DFT results

anatase TiO2 [I41/amd], Mg on Ti's site, in its lowest form at each charge
functional: DD-r2SCAN
remark: not checked against measurements
relaxation volume (charge -2, Fermi level at the valence band top): 3.0 Å³
relaxation volume (charge -2, Fermi level at the conduction band bottom): 3.5 Å³
slope of the formation energy with tensile biaxial strain in the (001) plane (charge -2, Fermi level at the valence band top): -156 meV/%
slope of the formation energy with tensile strain under uniaxial stress along [100] (charge -2, Fermi level at the valence band top): -63 meV/%

gaseous AlMe3(SMe2), name: (dimethyl sulfide)trimethylaluminium
functional: r2SCAN-D4//ωB97X-D3(BJ)
remark: not checked against measurements
vertical ionization energy: 8.49 eV
adiabatic ionization energy: 7.70 eV
adiabatic electron affinity (the anion is in loosely held pieces): 0.48 eV
anion vertical detachment energy (the anion is in loosely held pieces): 3.23 eV

SiHF2* → SiHF* + F* on Rh(111)
functional: harmonic transition-state theory on r2SCAN+rVV10//rev-vdW-DF2
remark: the same calculation in rev-vdW-DF2 missed its lab check on barriers; the slab's lower magnetic state isn't used
log10 of the forward rate constant in s⁻¹ (200 °C): -0.2
log10 of the forward rate constant in s⁻¹ (300 °C): 2.1
log10 of the forward rate constant in s⁻¹ (400 °C): 3.7
log10 of the backward rate constant in s⁻¹ (300 °C, per site at unit coverages): 9.4

reduced-density amorphous InGaZnO4 (ρ = 4.75 g cm⁻³), O atom (neighbours Ga at 1.80 Å (which has 3 O), Zn at 1.89 Å (4 O), Zn at 1.96 Å (4 O); 2.88 Å from the defect) at an O vacancy holding one H (charge 0; as H on metal; the missing O was bonded to 1 Ga and 3 Zn; nearest metals Ga at 1.6 Å, Zn at 1.8 Å, Zn at 2.2 Å, Zn at 3.7 Å and Zn at 3.8 Å)
functional: LAK on r2SCAN geometries
remark: a learned potential made the glass; this form is never the stable one in HSE06
net s spin on the atom (in its PAW sphere): 0.008 electrons
net p spin on the atom (in its PAW sphere): 0.084 electrons

a-InZnO (In:Zn = 2:1), O atom (of a hydroxyl; neighbours In at 2.13 Å (which has 6 O), In at 2.22 Å (6 O); H at 0.991 Å; 0.99 Å from the defect) at interstitial H (charge -1; as a hydroxyl; nearest metals In at 2.6 Å, Zn at 2.7 Å, In at 2.7 Å, In at 2.7 Å and Zn at 2.8 Å)
functional: HSE06 ΔSCF on r2SCAN geometries
remark: a learned potential made the glass; it may ionize in a larger cell; metals trap two of the electrons, and in HSE06 such forms are almost never as stable as charge +1; without the cell's charged background, about 0.2 eV higher per unit of positive charge
core-level O 1s binding-energy shift (relative to its element's mean in the defect-free film): 0.55 eV

Ta3Ru5B2 [P4/mbm], r2SCAN structure
functional: PBEsol
ballistic conductance per area (across the (001) plane): 0.345 ×10¹⁵ S/m²
ballistic conductance per area (across the (100) plane): 0.0506 ×10¹⁵ S/m²
ballistic conductance per area (across the (110) plane): 0.0556 ×10¹⁵ S/m²
ballistic conductance per area (across the (101) plane): 0.329 ×10¹⁵ S/m²
ballistic conductance per area (across the (111) plane): 0.315 ×10¹⁵ S/m²

4H-silicon carbide [P63mc, #186], beryllium–hydrogen defect pair (Be_Si–H_i), 4H polytype, charge -1, nearly C3v symmetry, local vibrational mode: the 4th highest of 4, in a phonon gap
functional: r²SCAN
remark: its lab check passed, but had no case like this
harmonic wavenumber: 647 cm-1

RuAl(110) (clean surface), Ti atom (in Cl3Ti; bonded to 3 Cl, and to Ru and 2 Al of the surface) of reacted TiCl4 (split into Cl3Ti (on Al and Ru) and Cl (on Al and Ru)), coverage 1.00 per nm²
functional: PBEsol ΔSCF on r2SCAN+rVV10 geometries
remark: not checked against measurements; other products may be lower; less sure for a transition metal in a compound
core-level Ti 2p3/2 binding-energy shift (relative to Ti bonded to 4 Cl in gaseous TiCl4, after adding the adsorbate-free surface's work function): -5.15 eV

gaseous AuF3⁺, doublet, cation of: gold trifluoride
functional: ωB97X-D3(BJ)
harmonic wavenumber (mode 1 of 6 in ascending order): 112 cm-1
harmonic wavenumber (mode 2 of 6 in ascending order): 190 cm-1
harmonic wavenumber (mode 3 of 6 in ascending order): 261 cm-1
harmonic wavenumber (mode 4 of 6 in ascending order): 662 cm-1
harmonic wavenumber (mode 5 of 6 in ascending order): 697 cm-1
harmonic wavenumber (mode 6 of 6 in ascending order): 699 cm-1

reactant complex (RC) for the insertion reaction WOF4 + SiCl2 → WO(SiCl2F)F3 in the gas phase, singlet
functional: ωB97X-D3(BJ)
W-F distance (bond that the reaction breaks): 2.00 Å
W-F Mayer bond order (bond that the reaction breaks): 0.55
W-Si distance (bond that the reaction forms): 3.37 Å
W-Si Mayer bond order (bond that the reaction forms): 0.00
Si-F distance (bond that the reaction forms): 1.96 Å
Si-F Mayer bond order (bond that the reaction forms): 0.43

e + GaCl → Ga+ + Cl- + e (ion-pair production, gas phase)
functional: CCSD(T)//ωB97X-D3(BJ)
remark: not checked against measurements
thermochemical threshold energy at 0 K: 7.16 eV

In-Ga-Zn oxide (amorphous, 4:1:1 metal atomic ratio), O atom (bonded to 2 Ga and 1 Zn; 3.21 Å from the defect) at interstitial H (charge +1; as a hydroxyl; nearest metals Zn at 2.5 Å, In at 2.6 Å, Ga at 2.6 Å, In at 2.7 Å and In at 3.0 Å)
functional: HSE06 on r2SCAN geometries
remark: such values missed their lab check; a learned potential made the glass
quadrupole coupling C_Q of ¹⁷O: 4.33 MHz

dissociative (e,2e) reaction of gas-phase GeFBr leading to neutral GeBr and the F⁺ ion
functional: B2GP-PLYP-D3(BJ)//ωB97X-D3(BJ)
remark: not checked against measurements
thermochemical threshold energy at 0 K: 22.72 eV

amorphous HfO2 surface with an F coverage of 6.7 nm⁻², reaction Hf* + 4 F* + 4 HI(g) → Hf vacancy + HfI4(g) + 4 HF(g) at a top Hf atom (originally bonded to 5 F and 1 O), 1.19 nm² cell
functional: HSE06-D3(BJ)//r2SCAN+rVV10
remark: r2SCAN+rVV10 missed its lab check on which materials etch; one patch of a glass that a learned potential made; the surface is metastable, as it has a lower form
overall reaction energy per atom removed: 4.80 eV

SiBrI3 adsorbed on Si-terminated C54-TiSi2(111)
functional: detailed balance with unit sticking on rev-vdW-DF2
remark: this method missed its lab check on binding energies
log10 of the desorption rate constant in s⁻¹ (200 °C): 10.0
log10 of the desorption rate constant in s⁻¹ (300 °C): 11.2
log10 of the desorption rate constant in s⁻¹ (400 °C): 12.0

COOH* → CO2* + H* on Ru(0001) precovered with 11.8 O/nm², 1.02 nm² cell
functional: rev-vdW-DF2
remark: this method missed its lab check on clean surfaces' barriers
activation barrier from the adsorbed reactant: 1.42 eV
reverse activation barrier from the separately adsorbed products: 1.62 eV

atomic H adsorbed on amorphous SiO2 with 4.1 F per nm², coverage 0.69 per nm²
functional: ωB97M-V//r2SCAN+rVV10
remark: not checked against measurements; distant slab atoms move, so it may depend on the cell's size; one small patch, and a learned potential made the glass; the surface is metastable, as it has a lower form; a bond of the surface opens
adsorption energy (negative if bound): -0.08 eV
adsorption energy (against half a free H2 molecule): 2.27 eV

perovskite SrTiO3:Ba (2 Ba_Sr per 8 f.u.), one quasi-random cell, stress-free, space group Cm, pseudocubic axes a ≤ b ≤ c
functional: r2SCAN+rVV10
remark: not checked against measurements; the cell is polar, so this may be a frozen ferroelectric's response; omits the quantum motion that keeps real SrTiO3 non-polar; includes local shifts around the defects
ionic polarization from formal charges: 14.0 μC/cm²

H-covered Si(001)-2×1, reaction H* + H* → H2(g) (recombinative desorption; both atoms leave one Si atom) with both atoms from the first of two neighbouring top atoms that aren't dimerised (SiH-H and GeH-H), 2.36 nm² cell
functional: ωB97M-V//r2SCAN+rVV10 with a CCSD(T) cluster correction
remark: r2SCAN+rVV10 missed its lab check on barriers
activation barrier: 2.12 eV
reverse barrier (from the adsorbed products): 0.03 eV

MoF⁻ + NH2 channel of dissociative attachment to MoF(NH2) in the gas phase
functional: r2SCAN-D4//ωB97X-D3(BJ)
remark: not checked against measurements; a ground state's spin is unsure
thermochemical threshold energy at 0 K: 2.76 eV

substitutional Ga on the S site in freestanding GaS monolayer
functional: HSE06
remark: such sites, shapes and spins missed their lab check
net spin moment (charge +2): 1 μB
net spin moment (charge +1): 2 μB
net spin moment (charge 0): 1 μB
net spin moment (charge -1): 0.0 μB
net spin moment (charge -2): 1 μB

C15 LaOs2 [Fd-3m], r2SCAN structure
functional: LAK + Boltzmann transport with a constant mean free path
remark: the same calculation in r2SCAN missed its lab check
ordinary weak-field Hall coefficient at 295 K (negative if electron-like): 2.38 ×10⁻¹⁰ m³/C

B-doped wurtzite AlN with B on 16.7% of cation sites, (0001) film at +2% biaxial strain, one quasi-random Al40B8N48 cell, lowest unconstrained path found for polarization reversal in 48 formula units
functional: LDA
remark: not checked against measurements
switching barrier: 76.1 meV per formula unit

Ruddlesden-Popper Sr4Ti3O10 with 1 La for Sr and 1 Al for Ti in 2 formula units, lowest arrangement found, stress-free, space group C2
functional: PBEsol
remark: not checked against measurements; its symmetry isn't settled
lowest zone-center optical phonon (34-atom cell, no LO-TO splitting): 22 cm-1
highest zone-center optical phonon (34-atom cell, no LO-TO splitting): 828 cm-1